DFT results

| Crystal | Symmetry | Case | Method | Result |
|---|---|---|---|---|
| ScNbBi | I4/mmm | on the lattice of ScZrBi | PBEsol+DMFT | largest paramagnetic-state d-shell local moment at long times 0.116 Bohr magnetons; max. d-shell μ_inst 1.743 Bohr magnetons; quasi-particle mass in units of the bare band mass 1.073 |
| RhCo2Ni8 | C2/m | -1.6% biaxial strain in the (010) plane | GGA-PBEsol | unit-cell parameter a 12.45 angstrom; lattice constant b 3.553 angstrom; c lattice constant 5.445 angstrom; density 9.857 g/cc; ⟨dNN⟩ 2.400 angstrom; d_min(Ni–first shell) 2.379 angstrom |
| HfSn2GeO8 | Cmmm | - | MS1 | harmonic mean of the directional hole effective masses 1.684 m₀ |
| Y4Pd2ZnGa | R-3m | on the lattice of Y4Cu2ZnGa | GGA-PBEsol | computed electronic band gap 0.00 eV |
| AgC5N6H3 | P21/c | - | HSE | computed electronic band gap 2.76 eV |
| Mg5RhZn | P4/mmm | - | HSE12s | density of states N(E) averaged over approximately EF ± 0.2 eV 0.378 states/eV per atom |
| TaNi4Al5 | P4/mmm | - | r²SCAN | computed electronic band gap 0.00 eV |
| CuNb2Sb3 | P-4m2 | - | WC | atomic volume 19.3 Å3/atom |
| PtRu8 | I4/mmm | - | r²SCAN | density of states N(E) averaged over approximately EF ± 0.2 eV 1.024 states/eV per atom; Voigt–Reuss–Hill shear modulus 202.2 GPa; Hill Young's modulus EH 502.6 GPa; single-crystal elastic constant C11 617.1 GPa; single-crystal elastic constant C12 129.9 GPa; single-crystal elastic constant C13 227.8 GPa |
| RuPt6Ni | P4/mmm | - | PET-OMat-S (machine-learned potential) | heat of formation -0.01 eV/atom |
| ZrCu3S4 | P-43m | -1.5% biaxial strain in the (001) plane, other dimensions held | r²SCAN | density of states N(E) averaged over approximately EF ± 0.2 eV 0.986 states/eV per atom; energy relative to the unstrained structure 3.026 meV per atom; mean in-plane stress σ∥ (positive = tensile) -1.474 GPa |
| Mg2PbZnTe4 | Pm | +1.5% uniaxial strain along [100] | HSE | computed minimum vertical band gap 2.072 eV; median optical transition energy 4.701 eV |